crystal	space group	functional	calculated least direct gap [eV]	expt.
cubic AgBiTe2 (silver bismuth telluride)	Fd-3m, no. 227	HSE	1.21	AgBiTe2 (rocksalt (B1), Fm-3m): band gap 0.3 eV
LiBa4B3N6	Im-3m	HSE	3.74	-
orthorhombic BiMgO2Br	Amm2, no. 38	HSE	3.98	-
orthorhombic ScHSe2	Cmc2_1, no. 36	HSE	2.18	-